the reaction HF* → F* + H* on Al-terminated Al3Ti(110)
functional: harmonic transition-state theory on r2SCAN+rVV10//rev-vdW-DF2
remark: the same calculation in rev-vdW-DF2 missed its lab check on barriers
200 °C forward rate constant, log10(k/s⁻¹): 10.9
300 °C forward rate constant, log10(k/s⁻¹): 11.0
400 °C forward rate constant, log10(k/s⁻¹): 11.0
log10 of the reverse rate constant in s⁻¹ at 300 °C, per site at unit coverages: -0.5
log₁₀ of the surface reaction probability per collision from the gas phase at 300 °C: -0.4

B4C [Cm], interstitial Cu, in the growth that favours it most, with chemical potentials relative to the elements of 0 eV for Cu
functional: r2SCAN with HSE06 band edges
remark: a lower state may be missing; not checked against measurements
E_form at the VBM (q = +2): 2.39 eV
E_form at the VBM (q = +1): 1.74 eV
E_form at the VBM (q = 0): 5.13 eV
E_form at the VBM (q = -1): 7.83 eV
formation energy for EF in the middle of the band gap: 3.64 eV